First-principles data

formula & symmetry & system & functional & remark & result \\
\hline
bare, unpassivated (001) surface of the monoclinic polymorph of HfO2 & - & Cl atom (bonded to Si; Cl-Si 2.16 Å) of intact adsorbed Si2Cl6, surface concentration Γ = 0.95 nm⁻² & HSE06 ΔSCF on r2SCAN+rVV10 geometries & its lab check passed, but had no case like this; the surface is metastable, as it has a lower form; at best metastable, as a reacted form is lower & Cl 2p3/2 core ionization energy (relative to the vacuum level of the surface with no adsorbate, calibrated using one experimental peak) 203.47 eV \\
Al (aluminum) & Fm-3m & B interstitial at the (111) coherent twin boundary & r2SCAN (VASP) & not checked against measurements & segregation energy at the lowest-energy site in the fault (negative = bound) -0.240 eV \\
ZrO2 (polar orthorhombic, No. 29) doped with Al on 6.25% of cation sites and H on 3.12% of anion sites & - & no applied stress, random alloy modelled by one Zr30Al2O62H2 SQS, single-domain, axis convention: 1 the longest axis, 3 parallel to P on the fluorite-referenced branch & r2SCAN+rVV10 & not checked against measurements & elastic constant C11 347 GPa; elastic constant C22 371 GPa; elastic constant C33 355 GPa; elastic constant C23 123 GPa; elastic constant C13 105 GPa; elastic constant C12 137 GPa \\
CH3C(CH3)NCHCH2/Ni2Al3(10-11) (Al-terminated) & - & - & optB88-vdW//rev-vdW-DF2 & the same calculation in rev-vdW-DF2 missed its lab check on binding energies & adsorption Gibbs free energy ΔG_ads(T, p) at T = 200 °C and p = 10 Pa, harmonic approximation -1.38 eV; adsorption Gibbs free energy ΔG_ads(T, p) at T = 300 °C and p = 10 Pa, harmonic approximation -1.06 eV; adsorption Gibbs free energy ΔG_ads(T, p) at T = 400 °C and p = 10 Pa, harmonic approximation -0.73 eV \\
CHNC adsorbed on Pt(111) & - & - & optB88-vdW//rev-vdW-DF2 & the same calculation in rev-vdW-DF2 missed its lab check & formation energy relative to CH4(g), NH3(g) and H2(g) 3.63 eV \\
gas-phase ion-pair formation e⁻ + Sn(tBu)(NMe2)2 → Sn(tBu)(NMe2)⁻ + NMe2⁺ (rearranged) + e⁻ & - & - & B2GP-PLYP-D3(BJ)//ωB97X-D3(BJ) & not checked against measurements & minimum energy thermochemically required for the reaction at 0 K 6.32 eV \\
the gas-phase dissociative ionization e⁻ + BMe3(NHMe2) → BMe3 + HNMe2⁺ + 2 e⁻ & - & - & ωB97M-V//ωB97X-D3(BJ) & not checked against measurements & minimum energy thermochemically required for the reaction at 0 K 8.92 eV \\
α-Al2O3 & R-3c & Bi on Al's site, net spin 1 μB at charge -1 and 0 μB at charge -2 & DD-r2SCAN & - & mass-weighted structural difference ΔQ = (Σ mi ΔR_i²)^½ between charge states -1 and -2 2.83 amu^½ Å; largest single-atom relaxation between charge states -1 and -2 0.27 Å \\